Calculated properties

Calculations on the recoil ejection of SiH2 from the surface of Si0.5Ge0.5(100)-(2×1), with one H on each dimer atom, then modified (added HCl: 1.6 per nm²) (kick along the outward normal to the group SiH2 as a whole, which has 1 Si-Si and 1 Si-Ge bonds to the surface and whose Si lies 1.87 Å below the highest atom, 1.22 nm² cell at 0 K, one trajectory after a recoil of 5.673 eV) with r²SCAN molecular dynamics yield a force pulling the SiH2 back (at 8.95 fs) of 2.92 eV/Å, a force pulling the SiH2 back (at 19.46 fs) of 3.47 eV/Å, a force pulling the SiH2 back (at 33.43 fs) of 2.60 eV/Å, a force pulling the SiH2 back (at 52.35 fs) of 1.11 eV/Å, a force pulling the SiH2 back (at 85.35 fs) of 0.33 eV/Å and a force pulling the SiH2 back (at 131.55 fs) of 0.01 eV/Å.